{"compound": "Ba₂AgAs", "space_group": "R3̄m", "method": "HSE06", "calculated least direct gap [eV]": 1.18, "calculated band gap with spin-orbit coupling [eV]": 1.08}